We ran r2SCAN meta-GGA on CoAu2Ga6 (I4/mmm, No. 139) and found that its E_form is -0.18 eV/atom.
We ran r2SCAN meta-GGA on Fe3O5 (C2/m) and found that its E_form is -1.44 eV/atom.
When FeB-type manganese monoboride (Pnma, No. 62) (transition: Curie) is calculated with PBE linear response, Monte Carlo, the Curie temperature from linear response is 811 K. In the lab, it shows a Curie temperature of 578 K.
We ran r2SCAN meta-GGA on Cs2NaGaBr6 (Fm-3m) and found that its mass per unit volume is 4.23 g/cm³, its energy above the convex hull of competing phases is 56 meV per atom and its cohesion energy is 2.89 eV/atom.